Formula	Space group	Theory	Result
Rh₅Cu	Cm, monoclinic	r2SCAN meta-GGA	rhodium 4d occupation number per atom 8.2; mean energy of the filled rhodium 4d states measured from the Fermi level -3.08 eV; copper 3d occupation number per atom 9.7; mean energy of the filled copper 3d states measured from the Fermi level -2.64 eV
C₁₀H₁₂N₂O₄Zn	P2/c, monoclinic	r2SCAN+rVV10	average Bader volume of N 12.3 Å3; average Bader volume of H 5.0 Å3; average Bader volume of Zn 11.4 Å3; average Bader volume of C 8.8 Å3; average Bader volume of O 16.9 Å3
barium closo-dodecaborate (BaB₁₂H₁₂)	P31c, trigonal	r2SCAN+SOC	energy separation of the spin-split valence bands 0.00 meV; spin splitting ΔCB 0.00 meV
Y₂Pt	Pnma, orthorhombic	r2SCAN meta-GGA	shear modulus G 24.2 GPa; elastic modulus 65.5 GPa; Poisson ratio 0.35; mass per unit volume 8.20 g/cm3; bulk modulus under hydrostatic loading 73.7 GPa; universal elastic anisotropy index 0.40
C₂₀H₂₀O₆	P1̄, triclinic	r2SCAN+rVV10	average Bader volume of C 9.2 Å3; average Bader volume of H 5.8 Å3; average Bader volume of O 16.1 Å3
LaPd2Bi2	P4/nmm	r2SCAN+rVV10	Fermi-level DOS including spin-orbit effects 0.43 per eV per atom
Ba₂Au₃Bi	Fmmm, orthorhombic	r2SCAN meta-GGA	Fermi-level DOS including spin-orbit effects 0.34 per eV per atom
Ba₂CuZn₆Ga	R3̄m, rhombohedral	r2SCAN meta-GGA	average Bader volume of Ba 28.5 Å3; average Bader volume of Cu 17.3 Å3; average Bader volume of Zn 19.3 Å3; average Bader volume of Ga 25.1 Å3
CrTiGeO₆	P4₂nm, tetragonal	r2SCAN+U	bandgap pressure coefficient αP 13.0 meV/GPa; calculated band gap volume deformation potential -3.20 eV; calculated volume deformation potential of the minimum direct band gap -3.42 eV; slope of ln(magnetic moment) vs. ln(volume) 0.59; bulk modulus under hydrostatic loading 246 GPa
La2CoGaBi	P4/mmm	r2SCAN+rVV10	La 5d contribution to N(EF) in states per eV per La atom 0.51; La 4f contribution to N(EF) in states per eV per La atom 0.061; Co 3d contribution to N(EF) in states per eV per Co atom 0.27; Ga 4s contribution to N(EF) in states per eV per Ga atom 0.010; Ga 4p contribution to N(EF) in states per eV per Ga atom 0.36; Bi 6s contribution to N(EF) in states per eV per Bi atom 0.010
LaFeSn₃	I4mm, tetragonal	r2SCAN meta-GGA	formation energy from the elements -0.3 eV/atom
MgWRh₆	P4/mmm, tetragonal	r2SCAN meta-GGA	W 5d contribution to N(EF) in states per eV per W atom 0.63; Rh 4d contribution to N(EF) in states per eV per Rh atom 0.80